Computed values

Calculations on the reaction Ir(acac)(CO)2(g) + 19/4 O2(g) → Ir(s) + 3 CO2(g) + 4 CO(g) + 7/2 H2O(g) (acac: acetylacetonate) with r²SCAN+rVV10//rev-vdW-DF2 (remark: this method missed its lab check, putting depositions too far uphill) yield a reaction energy (electronic) of -15.35 eV, a reaction free energy ΔG(T = 200 °C, p_i = 1 bar for each gas) of -18.80 eV, a reaction free energy ΔG(T = 300 °C, p_i = 1 bar for each gas) of -19.48 eV and a reaction free energy ΔG(T = 400 °C, p_i = 1 bar for each gas) of -20.16 eV.
Calculations on the reaction Ru(C6H6)(chd)(g) + 2 SiHCl3(g) → RuSi(s) + 2 C6H6(g) + SiCl4(g) + H2(g) + 2 HCl(g) (chd: 1,3-cyclohexadiene) with optB88-vdW//rev-vdW-DF2 (remark: this method missed its lab check, putting depositions too far uphill) yield a reaction energy (electronic) of -0.59 eV, a reaction free energy ΔG(T = 200 °C, p_i = 1 bar for each gas) of -2.66 eV, a reaction free energy ΔG(T = 300 °C, p_i = 1 bar for each gas) of -3.04 eV and a reaction free energy ΔG(T = 400 °C, p_i = 1 bar for each gas) of -3.41 eV.
Calculations on the reaction Ni(tmeda)Cl2(g) + [Al(CH3)3]2(g) → Ni(s) + 2 Al(CH3)2Cl(g) + tmeda(g) + C2H2(g) + 2 H2(g) (tmeda: tetramethylethylenediamine) with rev-vdW-DF2 (remark: this method missed its lab check, putting depositions too far uphill) yield a reaction energy (electronic) of 2.31 eV, a reaction free energy ΔG(T = 200 °C, p_i = 1 bar for each gas) of -1.23 eV, a reaction free energy ΔG(T = 300 °C, p_i = 1 bar for each gas) of -1.84 eV and a reaction free energy ΔG(T = 400 °C, p_i = 1 bar for each gas) of -2.46 eV.
With optB88-vdW//rev-vdW-DF2, we obtain for the reaction RhCp(CO)2(g) + 5/2 N2O(g) → Rh(s) + 3/4 CpH(g) + CO2(g) + 9/4 CO(g) + 5/2 N2(g) + 1/4 H2O(g) (remark: this method missed its lab check, putting depositions too far uphill) a reaction energy (electronic) of -4.57 eV, a reaction free energy ΔG(T = 200 °C, p_i = 1 bar for each gas) of -7.06 eV, a reaction free energy ΔG(T = 300 °C, p_i = 1 bar for each gas) of -7.53 eV and a reaction free energy ΔG(T = 400 °C, p_i = 1 bar for each gas) of -8.00 eV.
With RPBE//rev-vdW-DF2, we obtain for the reaction MoBr4(g) + 4/3 (CH3)2NNH2(g) → Mo(s) + 4/3 CH3NCH2(g) + 2/3 N2(g) + 4 HBr(g) (remark: this method missed its lab check, putting depositions too far uphill) a reaction energy (electronic) of 1.32 eV, a reaction free energy ΔG(T = 200 °C, p_i = 1 bar for each gas) of -1.64 eV, a reaction free energy ΔG(T = 300 °C, p_i = 1 bar for each gas) of -2.13 eV and a reaction free energy ΔG(T = 400 °C, p_i = 1 bar for each gas) of -2.63 eV.
With rev-vdW-DF2, we obtain for the reaction Co(CO)3(NO)(g) + 3/2 Al(CH3)2Cl(g) → CoAl(s) + 1/2 AlCl3(g) + HCN(g) + 4 CO(g) + 2 H2(g) + CH4(g) (remark: this method missed its lab check, putting depositions too far uphill) a reaction energy (electronic) of 2.68 eV, a reaction free energy ΔG(T = 200 °C, p_i = 1 bar for each gas) of -1.33 eV, a reaction free energy ΔG(T = 300 °C, p_i = 1 bar for each gas) of -2.04 eV and a reaction free energy ΔG(T = 400 °C, p_i = 1 bar for each gas) of -2.75 eV.
With r²SCAN+rVV10//rev-vdW-DF2, we obtain for MoF5(g) + 13/4 SiH3Cl(g) → MoSi2(s) + 5/4 SiF4(g) + 13/4 H2(g) + 13/4 HCl(g) (remark: this method missed its lab check, putting depositions too far uphill) a reaction energy (electronic) of -5.34 eV, a reaction free energy ΔG(T = 200 °C, p_i = 1 bar for each gas) of -6.89 eV, a reaction free energy ΔG(T = 300 °C, p_i = 1 bar for each gas) of -7.19 eV and a reaction free energy ΔG(T = 400 °C, p_i = 1 bar for each gas) of -7.49 eV.
With optB88-vdW//rev-vdW-DF2, we obtain for the reaction Ru(acac)3(g) + 3/2 SiH4(g) → Ru(s) + 3/2 SiH3OC(CH3)(CHC(CH3)(O))(g) + 3 C2H4(g) + 3/2 CO2(g) (acac: acetylacetonate) (remark: this method missed its lab check, putting depositions too far uphill) a reaction energy (electronic) of 0.84 eV, a reaction free energy ΔG(T = 200 °C, p_i = 1 bar for each gas) of -2.06 eV, a reaction free energy ΔG(T = 300 °C, p_i = 1 bar for each gas) of -2.63 eV and a reaction free energy ΔG(T = 400 °C, p_i = 1 bar for each gas) of -3.20 eV.
With r²SCAN+rVV10//rev-vdW-DF2, we obtain for the reaction 2 RuAl(s) + Al(C2H5)3(g) → Ru2Al3(s) + 9/4 C(s) + 15/4 CH4(g) (remark: this method missed its lab check, putting depositions too far uphill) a reaction energy (electronic) of -3.25 eV, a reaction free energy ΔG(T = 200 °C, p_i = 1 bar for each gas) of -4.70 eV, a reaction free energy ΔG(T = 300 °C, p_i = 1 bar for each gas) of -4.97 eV and a reaction free energy ΔG(T = 400 °C, p_i = 1 bar for each gas) of -5.23 eV.
With r²SCAN+rVV10//rev-vdW-DF2, we obtain for the gas-to-solid reaction forming one TiSi2(s) from TiI4(g) and 4 SiH4(g), with 2 SiI2(g) and 8 H2(g) as by-products (remark: this method missed its lab check, putting depositions too far uphill) a reaction energy (electronic) of 3.10 eV, a reaction free energy ΔG(T = 200 °C, p_i = 1 bar for each gas) of 0.02 eV, a reaction free energy ΔG(T = 300 °C, p_i = 1 bar for each gas) of -0.56 eV and a reaction free energy ΔG(T = 400 °C, p_i = 1 bar for each gas) of -1.15 eV.
Calculations on Ta(CH3)3Cl2(g) + 9/4 SiH3CH3(g) → TaSi2(s) + 1/4 SiCl2(g) + 21/4 CH4(g) + 3/2 HCl(g) with RPBE//rev-vdW-DF2 (remark: this method missed its lab check, putting depositions too far uphill) yield a reaction energy (electronic) of -3.16 eV, a reaction free energy ΔG(T = 200 °C, p_i = 1 bar for each gas) of -4.65 eV, a reaction free energy ΔG(T = 300 °C, p_i = 1 bar for each gas) of -5.01 eV and a reaction free energy ΔG(T = 400 °C, p_i = 1 bar for each gas) of -5.36 eV.
With r²SCAN+rVV10//rev-vdW-DF2, we obtain for PtF6(g) + 5/2 SiH3N(CH3)2(g) → PtSi(s) + 3/2 SiF4(g) + 5/2 HN(CH3)2(g) + 5/2 H2(g) (remark: this method missed its lab check, putting depositions too far uphill) a reaction energy (electronic) of -17.98 eV, a reaction free energy ΔG(T = 200 °C, p_i = 1 bar for each gas) of -19.40 eV, a reaction free energy ΔG(T = 300 °C, p_i = 1 bar for each gas) of -19.71 eV and a reaction free energy ΔG(T = 400 °C, p_i = 1 bar for each gas) of -20.02 eV.
Calculations on the reaction Mo(s) + MoI4(g) → 2 MoI2(s) with RPBE//rev-vdW-DF2 (remark: this method missed its lab check, putting depositions too far uphill) yield a reaction energy (electronic) of -1.06 eV, a reaction free energy ΔG(T = 200 °C, p_i = 1 bar for each gas) of 0.14 eV, a reaction free energy ΔG(T = 300 °C, p_i = 1 bar for each gas) of 0.38 eV and a reaction free energy ΔG(T = 400 °C, p_i = 1 bar for each gas) of 0.61 eV.
With r²SCAN+rVV10//rev-vdW-DF2, we obtain for the reaction Pt(CH2CHCH2)2(g) + H2(g) → Pt(s) + 2 CH3CHCH2(g) (remark: this method missed its lab check, putting depositions too far uphill) a reaction energy (electronic) of -2.04 eV, a reaction free energy ΔG(T = 200 °C, p_i = 1 bar for each gas) of -2.17 eV, a reaction free energy ΔG(T = 300 °C, p_i = 1 bar for each gas) of -2.23 eV and a reaction free energy ΔG(T = 400 °C, p_i = 1 bar for each gas) of -2.29 eV.
Calculations on the reaction Al(CH3)3(g) + 1/3 [CuCl]3(g) → Cu(s) + Al(CH3)2Cl(g) + CH3(g) with RPBE//rev-vdW-DF2 (remark: this method missed its lab check, putting depositions too far uphill) yield a reaction energy (electronic) of 0.51 eV, a reaction free energy ΔG(T = 200 °C, p_i = 1 bar for each gas) of 0.02 eV, a reaction free energy ΔG(T = 300 °C, p_i = 1 bar for each gas) of -0.06 eV and a reaction free energy ΔG(T = 400 °C, p_i = 1 bar for each gas) of -0.15 eV.
Calculations on the reaction Co(tmeda)Cl2(g) + 3 SiH3N(CH3)2(g) → CoSi2(s) + tmeda(g) + 3 CH3NCH2(g) + SiCl2(g) + 6 H2(g) (tmeda: tetramethylethylenediamine) with RPBE//rev-vdW-DF2 (remark: this method missed its lab check, putting depositions too far uphill) yield a reaction energy (electronic) of 2.72 eV, a reaction free energy ΔG(T = 200 °C, p_i = 1 bar for each gas) of -2.29 eV, a reaction free energy ΔG(T = 300 °C, p_i = 1 bar for each gas) of -3.16 eV and a reaction free energy ΔG(T = 400 °C, p_i = 1 bar for each gas) of -4.04 eV.
With RPBE//rev-vdW-DF2, we obtain for the reaction 3 Rh(C2H4)2Cp(g) + 8 SiH3Cl(g) → Rh3Si4(s) + 3 CpH(g) + 4 SiCl2(g) + 6 C2H4(g) + 21/2 H2(g) (remark: this method missed its lab check, putting depositions too far uphill) a reaction energy (electronic) of 0.29 eV, a reaction free energy ΔG(T = 200 °C, p_i = 1 bar for each gas) of -8.24 eV, a reaction free energy ΔG(T = 300 °C, p_i = 1 bar for each gas) of -9.87 eV and a reaction free energy ΔG(T = 400 °C, p_i = 1 bar for each gas) of -11.50 eV.
With RPBE//rev-vdW-DF2, we obtain for the reaction Cu(acac)2(g) + 2 [Al(N(CH3)2)3]2(g) + 4 H2(g) → CuAl2(s) + 2 Al(N(CH3)2)2(acac)(g) + 8 HN(CH3)2(g) (acac: acetylacetonate) (remark: this method missed its lab check, putting depositions too far uphill) a reaction energy (electronic) of -2.72 eV, a reaction free energy ΔG(T = 200 °C, p_i = 1 bar for each gas) of -5.50 eV, a reaction free energy ΔG(T = 300 °C, p_i = 1 bar for each gas) of -6.19 eV and a reaction free energy ΔG(T = 400 °C, p_i = 1 bar for each gas) of -6.85 eV.
Calculations on the reaction 3/4 WSi2(s) + WOF4(g) → 1/2 SiO2(s) + 7/4 W(s) + SiF4(g) with RPBE//rev-vdW-DF2 (remark: this method missed its lab check, putting depositions too far uphill) yield a reaction energy (electronic) of -3.41 eV, a reaction free energy ΔG(T = 200 °C, p_i = 1 bar for each gas) of -3.19 eV, a reaction free energy ΔG(T = 300 °C, p_i = 1 bar for each gas) of -3.15 eV and a reaction free energy ΔG(T = 400 °C, p_i = 1 bar for each gas) of -3.12 eV.
With optB88-vdW//rev-vdW-DF2, we obtain for the net deposition reaction NbBr5 (g) + 13⁄8 Si2H6 (g) -> NbSi2 (s) + 5⁄4 SiBr4 (g) + 39⁄8 H2 (g) (remark: this method missed its lab check, putting depositions too far uphill) a reaction energy (electronic) of -1.69 eV, a reaction free energy ΔG(T = 200 °C, p_i = 1 bar for each gas) of -3.40 eV, a reaction free energy ΔG(T = 300 °C, p_i = 1 bar for each gas) of -3.71 eV and a reaction free energy ΔG(T = 400 °C, p_i = 1 bar for each gas) of -4.03 eV.
With optB88-vdW//rev-vdW-DF2, we obtain for the reaction Co(CO)3(NO)(g) + 3 H2O(g) → Co(s) + 3 CO2(g) + 3 H2(g) + NO(g) (remark: this method missed its lab check, putting depositions too far uphill) a reaction energy (electronic) of 1.48 eV, a reaction free energy ΔG(T = 200 °C, p_i = 1 bar for each gas) of -0.49 eV, a reaction free energy ΔG(T = 300 °C, p_i = 1 bar for each gas) of -0.79 eV and a reaction free energy ΔG(T = 400 °C, p_i = 1 bar for each gas) of -1.09 eV.
Calculations on NiSi2(s) growth from the gas-phase reactants Ni(PF3)4 + 2 SiCl4 + 4 H2 with 4 PF3 and 8 HCl as gaseous by-products with RPBE//rev-vdW-DF2 (remark: this method missed its lab check, putting depositions too far uphill) yield a reaction energy (electronic) of 6.00 eV, a reaction free energy ΔG(T = 200 °C, p_i = 1 bar for each gas) of 1.90 eV, a reaction free energy ΔG(T = 300 °C, p_i = 1 bar for each gas) of 1.10 eV and a reaction free energy ΔG(T = 400 °C, p_i = 1 bar for each gas) of 0.32 eV.
With optB88-vdW//rev-vdW-DF2, we obtain for the reaction 13 NiSi(s) + Ni(CH2CHCH2)2(g) → 7 Ni2Si(s) + 6 SiC(s) + 5 H2(g) (remark: this method missed its lab check, putting depositions too far uphill) a reaction energy (electronic) of -3.31 eV, a reaction free energy ΔG(T = 200 °C, p_i = 1 bar for each gas) of -6.09 eV, a reaction free energy ΔG(T = 300 °C, p_i = 1 bar for each gas) of -6.49 eV and a reaction free energy ΔG(T = 400 °C, p_i = 1 bar for each gas) of -6.87 eV.
Calculations on the reaction 6 Al(C2H5)3(g) + Ru(CO)4(g) → RuAl6(s) + 9 C2H4(g) + 9 C2H6(g) + 4 CO(g) with optB88-vdW//rev-vdW-DF2 (remark: this method missed its lab check, putting depositions too far uphill) yield a reaction energy (electronic) of 1.68 eV, a reaction free energy ΔG(T = 200 °C, p_i = 1 bar for each gas) of -7.73 eV, a reaction free energy ΔG(T = 300 °C, p_i = 1 bar for each gas) of -9.56 eV and a reaction free energy ΔG(T = 400 °C, p_i = 1 bar for each gas) of -11.34 eV.
Calculations on the reaction Ir(acac)(CO)2(g) + Al(CH3)3(g) → IrAl(s) + CH3C(O)CHCCH2(g) + 2/3 CH3CCH(g) + 3 CO(g) + 11/3 H2(g) (acac: acetylacetonate) with optB88-vdW//rev-vdW-DF2 (remark: this method missed its lab check, putting depositions too far uphill) yield a reaction energy (electronic) of 5.19 eV, a reaction free energy ΔG(T = 200 °C, p_i = 1 bar for each gas) of 0.34 eV, a reaction free energy ΔG(T = 300 °C, p_i = 1 bar for each gas) of -0.48 eV and a reaction free energy ΔG(T = 400 °C, p_i = 1 bar for each gas) of -1.31 eV.
With r²SCAN+rVV10//rev-vdW-DF2, we obtain for the reaction Rh(CH2CHCH2)3(g) + Al(CH3)3(g) + 7/3 H2(g) → RhAl(s) + 29/9 CH3CHCH2(g) + 7/3 CH4(g) (remark: this method missed its lab check, putting depositions too far uphill) a reaction energy (electronic) of -5.77 eV, a reaction free energy ΔG(T = 200 °C, p_i = 1 bar for each gas) of -6.37 eV, a reaction free energy ΔG(T = 300 °C, p_i = 1 bar for each gas) of -6.56 eV and a reaction free energy ΔG(T = 400 °C, p_i = 1 bar for each gas) of -6.75 eV.
With r²SCAN+rVV10//rev-vdW-DF2, we obtain for the reaction Ru(CH2CHCHCH2)(PhEt)(g) → Ru(s) + 8 C(s) + 4 CH4(g) (PhEt: ethylbenzene) (remark: this method missed its lab check, putting depositions too far uphill) a reaction energy (electronic) of -5.33 eV, a reaction free energy ΔG(T = 200 °C, p_i = 1 bar for each gas) of -7.23 eV, a reaction free energy ΔG(T = 300 °C, p_i = 1 bar for each gas) of -7.58 eV and a reaction free energy ΔG(T = 400 °C, p_i = 1 bar for each gas) of -7.92 eV.
With r²SCAN+rVV10//rev-vdW-DF2, we obtain for the reaction [AlH(CH3)2]3(g) + RuO4(g) → RuAl(s) + 2 Al(CH3)3(g) + 5/4 O2(g) + 3/2 H2O(g) (remark: this method missed its lab check, putting depositions too far uphill) a reaction energy (electronic) of -0.98 eV, a reaction free energy ΔG(T = 200 °C, p_i = 1 bar for each gas) of -2.88 eV, a reaction free energy ΔG(T = 300 °C, p_i = 1 bar for each gas) of -3.30 eV and a reaction free energy ΔG(T = 400 °C, p_i = 1 bar for each gas) of -3.71 eV.
Calculations on the reaction 12/7 Ni2Si(s) + NiCp2(g) → 1/7 Ni31Si12(s) + 15/2 C(s) + 5/2 CH4(g) with optB88-vdW//rev-vdW-DF2 (remark: this method missed its lab check, putting depositions too far uphill) yield a reaction energy (electronic) of -5.83 eV, a reaction free energy ΔG(T = 200 °C, p_i = 1 bar for each gas) of -6.50 eV, a reaction free energy ΔG(T = 300 °C, p_i = 1 bar for each gas) of -6.63 eV and a reaction free energy ΔG(T = 400 °C, p_i = 1 bar for each gas) of -6.75 eV.
With RPBE//rev-vdW-DF2, we obtain for the reaction 2 TiSi(s) + SiH2I2(g) → 3/2 TiSi2(s) + 1/2 TiI4(g) + H2(g) (remark: this method missed its lab check, putting depositions too far uphill) a reaction energy (electronic) of -0.33 eV, a reaction free energy ΔG(T = 200 °C, p_i = 1 bar for each gas) of -0.58 eV, a reaction free energy ΔG(T = 300 °C, p_i = 1 bar for each gas) of -0.62 eV and a reaction free energy ΔG(T = 400 °C, p_i = 1 bar for each gas) of -0.67 eV.
Calculations on the reaction 2 Ni(CH2CHCH2)Cp(g) + 4 SiHCl3(g) → Ni2Si(s) + 3 SiCl4(g) + 2 CpH(g) + 2 CH3CHCH2(g) with r²SCAN+rVV10//rev-vdW-DF2 (remark: this method missed its lab check, putting depositions too far uphill) yield a reaction energy (electronic) of -3.57 eV, a reaction free energy ΔG(T = 200 °C, p_i = 1 bar for each gas) of -3.94 eV, a reaction free energy ΔG(T = 300 °C, p_i = 1 bar for each gas) of -4.07 eV and a reaction free energy ΔG(T = 400 °C, p_i = 1 bar for each gas) of -4.19 eV.
Calculations on the reaction WO2Cl2(g) + 5/3 Si3H8(g) → WSi2(s) + SiCl2(g) + 2 SiO(g) + 20/3 H2(g) with RPBE//rev-vdW-DF2 (remark: this method missed its lab check, putting depositions too far uphill) yield a reaction energy (electronic) of 2.36 eV, a reaction free energy ΔG(T = 200 °C, p_i = 1 bar for each gas) of -1.73 eV, a reaction free energy ΔG(T = 300 °C, p_i = 1 bar for each gas) of -2.50 eV and a reaction free energy ΔG(T = 400 °C, p_i = 1 bar for each gas) of -3.27 eV.